Calculations on BaCuLa2S5 (space group I4/mcm) with r2SCAN meta-GGA yield a number of electrons in occupied 5p states per Ba atom of 6.0, a centroid of the occupied Ba 5p PDOS (E_F = 0) of -12.52 eV, a number of electrons in occupied 5d states per La atom of 1.8, a number of electrons in occupied 4f states per La atom of 0.2, a centroid of the occupied La 4f PDOS (E_F = 0) of -1.60 eV and a number of electrons in occupied 3d states per Cu atom of 9.6.
Calculations on HfPdZr (space group P4/mmm) with r2SCAN meta-GGA yield a number of electrons in occupied 5d states per Hf atom of 3.0, a centroid of the occupied Hf 5d PDOS (E_F = 0) of -1.86 eV, a number of electrons in occupied 4d states per Zr atom of 3.1, a centroid of the occupied Zr 4d PDOS (E_F = 0) of -1.74 eV, a number of electrons in occupied 4d states per Pd atom of 9.2 and a centroid of the occupied Pd 4d PDOS (E_F = 0) of -3.87 eV.
With r2SCAN+rVV10, we obtain for In5Ga2Bi5 (space group C2/m) a number of electrons in occupied 6s states per Bi atom of 1.8, a centroid of the occupied Bi 6s PDOS (E_F = 0) of -10.69 eV, a number of electrons in occupied 6p states per Bi atom of 3.0 and a centroid of the occupied Bi 6p PDOS (E_F = 0) of -2.77 eV.
Calculations on AuCa2Ga3Zn4 (space group P-4m2) with r2SCAN meta-GGA yield a number of electrons in occupied 4p states per Ga atom of 3.3 and a centroid of the occupied Ga 4p PDOS (E_F = 0) of -2.54 eV.